Calculated properties

| formula | space group | method | remark | energy of mixing from Sn4S7Se and Ge4S7Se in the P3m1 structure [meV/atom] |
|---|---|---|---|---|
| SnGe₃S₇Se | P3m1, #156 | PBEsol+D3 | doubtful: it includes the strain energy of another functional's geometry | 23.12 |